Computed values

[rev-vdW-DF2] SiH3CH3/MoSi2(112) adsorption system (tetragonal phase, Si-terminated, 16.9 Si/nm² preadsorbed), 1.24 nm² cell (remark: this method missed its lab check on clean surfaces; the surface itself rearranges; the layer rearranges into a lower form than its reference; the layer has a lower arrangement that the search missed): adsorption energy (negative if bound) = -0.37 eV, change in adsorption energy from the clean surface (positive if weaker) = -0.06 eV
[PBEsol on r2SCAN+rVV10 geometries] ferroelectric orthorhombic (Pca2_1) HfO2(001) sandwiched between CoAl(110) electrodes under short-circuit conditions, 8 cation planes thick, CsCl-type CoAl strained to fit the film, abrupt single-domain model, polarization counted from cubic fluorite (remark: the same calculation in HSE06 missed its lab check; the electrode is strained by up to 7.3%): hole barrier (interface that the polarization points toward) = 1.89 eV